DFT results

| Compound | Space group | Functional | ε″ (interband, 0.5 eV) | ε″ (interband, 0.75 eV) | ε″ (interband, 1 eV) | ε″ (interband, 1.25 eV) | ε″ (interband, 1.5 eV) | ε″ (interband, 2 eV) |
|---|---|---|---|---|---|---|---|---|
| CaLaIn2 | P4/mmm | DFT (r2SCAN) | 22 | 23 | 27 | 32 | 30 | 22 |